{"compound": "amorphous InGaZnO4", "system": "In atom (bonded to 6 O; 3.52 Å from the defect) at interstitial H (charge -1; as H on metal; nearest metals Ga at 1.7 Å, Zn at 1.7 Å, Zn at 2.8 Å, Ga at 3.1 Å and Zn at 3.2 Å)", "method": "r²SCAN", "remark": "not checked against measurements; a learned potential made the glass; usually not the lowest form at this charge; without the cell's charged background, about 0.2 eV higher per unit of positive charge; with the core hole its sign may differ", "initial-state In 1s binding-energy shift (relative to its element's mean in the defect-free film) [eV]": -0.22, "initial-state In 1s binding-energy shift (relative to the same atom without the defect) [eV]": -0.20}
{"compound": "non-crystalline In–Ga–Zn oxide with [In]:[Ga]:[Zn] = 2:1:1", "system": "In atom (with a share of the trapped electrons; neighbours O at 2.23, 2.23, 2.23 and 2.25 Å; nearest metal Zn at 2.68 Å; 2.15 Å from the defect) at an O vacancy holding one H (charge -1; as H on metal; the missing O was bonded to 2 In and 2 Zn; nearest metals Zn at 1.5 Å, In at 2.1 Å, In at 2.2 Å, Zn at 2.4 Å and In at 3.4 Å)", "method": "r²SCAN", "remark": "not checked against measurements; a learned potential made the glass; it may ionize in a larger cell; metals trap two of the electrons, and in HSE06 such forms are almost never as stable as charge +1; without the cell's charged background, about 0.2 eV higher per unit of positive charge; with the core hole its sign may differ", "initial-state In 1s binding-energy shift (relative to its element's mean in the defect-free film) [eV]": 0.26, "initial-state In 1s binding-energy shift (relative to the same atom without the defect) [eV]": 0.22}
{"compound": "amorphous In-Ga-Zn oxide (In:Ga:Zn = 10:1:1)", "system": "In atom (bonded to 6 O; to 5 O without the defect; 2.90 Å from the defect) at interstitial H (charge +1; as a hydroxyl; nearest metals In at 2.5 Å, In at 2.6 Å, In at 2.8 Å, In at 2.9 Å and In at 2.9 Å)", "method": "r²SCAN", "remark": "not checked against measurements; a learned potential made the glass; the structure isn't a minimum in HSE06; includes a lasting rearrangement of the glass; without the cell's charged background, about 0.2 eV higher per unit of positive charge; with the core hole its sign may differ", "initial-state In 1s binding-energy shift (relative to its element's mean in the defect-free film) [eV]": 0.27, "initial-state In 1s binding-energy shift (relative to the same atom without the defect) [eV]": -0.04}
{"compound": "am-In2O3", "system": "In atom (bonded to 5 O; 3.92 Å from the defect) at an O vacancy holding two H (charge +2; as one H on metal and a hydroxyl; the missing O was bonded to 4 In; nearest metals In at 2.0 Å, In at 2.1 Å, In at 2.7 Å, In at 2.8 Å and In at 3.8 Å)", "method": "r²SCAN", "remark": "not checked against measurements; a learned potential made the glass; without the cell's charged background, about 0.2 eV higher per unit of positive charge; with the core hole its sign may differ", "initial-state In 1s binding-energy shift (relative to its element's mean in the defect-free film) [eV]": 0.06, "initial-state In 1s binding-energy shift (relative to the same atom without the defect) [eV]": 0.05}
{"compound": "non-crystalline In–Ga–Zn oxide with [In]:[Ga]:[Zn] = 4:1:1", "system": "In atom (bonded to 6 O; 2.83 Å from the defect) at an O vacancy holding two H (charge +2; as one H on metal and a hydroxyl; the missing O was bonded to 2 In, 1 Ga and 1 Zn; nearest metals In at 1.6 Å, Ga at 2.4 Å, In at 2.5 Å, Zn at 2.8 Å and In at 3.7 Å)", "method": "r²SCAN", "remark": "not checked against measurements; a learned potential made the glass; without the cell's charged background, about 0.2 eV higher per unit of positive charge; with the core hole its sign may differ", "initial-state In 1s binding-energy shift (relative to its element's mean in the defect-free film) [eV]": 0.00, "initial-state In 1s binding-energy shift (relative to the same atom without the defect) [eV]": -0.15}